| Compound | System | Functional | Local magnetic moment in the atomic spheres of the O at 70.17 fs [μB] |
|---|---|---|---|
| bare anatase TiO2(101) | recoil ejection of O from the surface, kick along the outward normal to the O atom, which has 2 O-Ti bonds to the surface and is outermost, 1.16 nm² cell at 0 K, one trajectory after a recoil of 9.947 eV | r²SCAN molecular dynamics | 1.36 |